Calculated properties

BEEF-vdW predicts that a (11-20)-oriented Cd1 Hg3 Te5 Zn1 surface (R3m, no. 160) (6.8 Å film) has a valence band maximum below the vacuum level of 5.26 eV.